Calculated properties

RPBE ΔSCF on r2SCAN+rVV10 geometries predicts that a surface Ti atom (bonded to 5 N, and to F of the adsorbate; 0.1 Å above the adsorbate-free surface's top heavy atom; one of 4 alike) beside reacted SF6 (split into F2S (with no bond to the surface) and 4 × F (on Ti)) on clean TiN(100) surface (adsorbed at an areal density of 0.86/nm²) (remark: its lab check passed, but had no case like this; other products may be lower) has a binding energy offset of the titanium 2p3/2 photoemission peak from the substrate's own peak of 0.83 eV.

PBEsol ΔSCF on r2SCAN+rVV10 geometries gives a surface Ti atom (bonded to H and 8 Si, and to Si of the adsorbate; 0.1 Å above the adsorbate-free surface's top heavy atom; one of 3 alike) beside intact adsorbed Si2H6 on bare TiSi₂ (001) substrate (C54 phase) (adsorbed at an areal density of 0.64/nm²) (remark: its lab check passed, but had no case like this; the thin slab distorts; the surface is metastable, as it has a lower form; partly dissociated, with a bond stretched by over 18%; at best metastable, as a reacted form is lower) a binding energy offset of the titanium 2p3/2 photoemission peak from the substrate's own peak of 0.48 eV.

r2SCAN ΔSCF on r2SCAN+rVV10 geometries predicts that a surface Ti atom (bonded to 4 O, and to 2 F of the adsorbate; 0.6 Å below the adsorbate-free surface's top heavy atom) beside reacted F2 (split into 2 × F (on Ti)) on pristine anatase TiO₂(101) (adsorbed at an areal density of 0.86/nm²) (remark: its lab check passed, but had no case like this; other products may be lower; less sure, as electrons probably drifted into a level that the hole pulls down; less sure for a transition metal in a compound) has a binding energy offset of the titanium 2p3/2 photoemission peak from the substrate's own peak of 0.60 eV and a final-state term of ΔEB(Ti 2p3/2) relative to the substrate peak of 0.34 eV.